First-principles data

fcc scandium dihydride (relaxed using the r2SCAN functional) was studied in HSE06 + Boltzmann transport with a constant mean free path (remark: the same calculation in r2SCAN missed its lab check), where its Hall carrier concentration n$_H$ at 295 K (from the magnitude of the mean R$_H$) equals 46.3 ×10²² cm⁻³ and its Hall mobility at 295 K divided by the mean free path in nm equals 0.106 cm²/(V s). N$_2$H$_4$(ads) → 2 NH$_2$(ads) on Mo(110) with 7.1 preadsorbed F atoms per nm² (supercell area of 1.12 nm²) was studied in RPBE//rev-vdW-DF2 (remark: the layer rearranges into a higher form than its reference, and a lower one may exist), where its activation barrier relative to the adsorbed reactant equals 0.46 eV, its reverse activation energy relative to the separately adsorbed products equals 2.40 eV and its coverage-induced shift of the transition-state energy from its clean-surface value, both relative to the gas phase equals 0.29 eV. An In atom (bonded to 6 O; to 5 O without the defect; 3.02 Å from the defect) at interstitial H (charge -1; as a hydroxyl; nearest metals In at 2.6 Å, Zn at 2.6 Å, Ga at 2.7 Å, Ga at 2.8 Å and In at 3.0 Å) in InGaZnO$_4$ in the amorphous state was studied in DFT-r2SCAN (remark: such values missed their lab check, which had only other elements; a learned potential made the glass; metals trap two of the electrons, and in HSE06 such forms are almost never as stable as charge +1; includes a lasting rearrangement of the glass), where its ¹¹⁵In quadrupole coupling C_Q (eQV_zz/h) equals -321 MHz and its EFG asymmetry parameter η equals 0.61. the rubidium–yttrium neutral-atom pair in isolation (collision: head-on, energy: CM frame, electronic state: lowest found) was studied in scalar-relativistic PBE0 (remark: not checked against measurements), where its r$_{min}$ at 1 eV equals 2.535 Å, its r$_{min}$ at 3 eV equals 2.211 Å, its r$_{min}$ at 10 eV equals 1.856 Å, its r$_{min}$ at 30 eV equals 1.531 Å, its r$_{min}$ at 100 eV equals 1.191 Å and its r$_{min}$ at 300 eV equals 0.901 Å. Within DFT-r2SCAN, oxygen vacancy in amorphous indium–gallium oxide (In:Ga atomic ratio 1:2) (180-atom supercell, sample 7) (remark: a learned potential made the glass; not checked against measurements; the RPA puts such levels lower in energy) is found to have an E$_C$ − ε(+2/0) with each charge state at its lowest-energy site of -0.29 eV. the rubidium–rhenium neutral-atom pair in isolation (most stable electronic state found, E = 0 for the dissociated atoms) was studied in scalar-relativistic r2SCAN (remark: not checked against measurements; lacks spin-orbit coupling, which matters here), where its interaction energy at a separation of 3 Å equals -0.424 eV. Within r2SCAN+rVV10, perovskite SrTiO$_3$:La,Ga (4 La_Sr + 4 Ga_Ti per 8 f.u.) (P1, one SQS, σ$_{ij}$ = 0, pseudocubic frame with a ≤ b ≤ c) (remark: not checked against measurements; omits the quantum motion that keeps real SrTiO3 non-polar; includes local shifts around the defects) is found to have a mean Ti polar displacement ⟨u$_a$⟩ of 0.014 Å, a mean Ti polar displacement along the b axis of 0.012 Å and a site-averaged Ti polar displacement δ$_c$ of 0.012 Å. An iron atom occupying a hafnium lattice site (Fe$_{Hf}$) in monoclinic hafnium oxide (#14) (defect charge -1, spin magnetic moment 5 μ$_B$) was studied in DFT-PBEsol, where its Fe–O distance (7th nearest O atom) equals 2.37 Å and its Fe–O stretching force constant for the 7th nearest O atom equals -1.7 eV/Å². Within DD-RSH-CAM + a hydrogenic model with r2SCAN's band mass, a sodium atom occupying a germanium lattice site (Na$_{Ge}$) in α-germanium telluride (remark: spin-orbit coupling matters here, and is left out; this method missed its lab check) is found to have an acceptor ionization energy (0/1-) of 0.00 eV and a (0/1-) CTL below the CBM of 0.55 eV. Within r2SCAN on r2SCAN+rVV10 geometries, the reaction Si-O + NH3 → Si-NH2 + H-O of one molecule with one Si-O bond in non-crystalline SiOCN with 11 atom % H (represented by Si$_{40}$O$_{40}$N$_{18}$C$_{10}$H$_{14}$) (at a typical Si–O–Si linkage of 120°, breaking bond 1.62 Å, target Si bonded to 3 O and 1 N, leaving O to 2 Si) (remark: not checked against measurements; the glass is a bond-switching model) is found to have a reactant complex energy with respect to the isolated molecule and the empty glass of -0.39 eV. SiHCl$_3$ on p(2×2)-O/Ir(111), 0.25 ML O in fcc hollows (coverage 0.98 per nm², reacted: split into SiCl2 (on Ir and O), H (on O) and Cl (on Ir), 1 Si-H and 1 Si-Cl bonds opened) was studied in rev-vdW-DF2 (remark: not checked against measurements; other products may be lower), where its reactive adsorption energy E$_{ads}$ vs. gas-phase adsorbate (more negative = stronger binding) equals -2.81 eV. Within LAK on r2SCAN geometries, an O atom (bonded to 1 Ga and 3 Zn; 3.15 Å from the defect) at an O vacancy (charge 0; the missing O was bonded to 1 Ga and 3 Zn; nearest metals Zn at 1.5 Å, Ga at 1.5 Å, Zn at 2.0 Å, Zn at 2.3 Å and Zn at 3.4 Å) in amorphous 1:3:6 indium-gallium-zinc oxide (remark: such values missed their lab check; a learned potential made the glass) is found to have an electric quadrupole coupling constant C_Q of the O-17 nucleus of -2.97 MHz.